DFT results

triclinic Mo4SrBa3O16 [P1, #1], -0.75% (010) biaxial strain by DFT (PBEsol) -> theoretical band gap 3.96 eV
YTi4Cu3O12 [Im-3] by hybrid DFT (HSE06) -> theoretical band gap 0.00 eV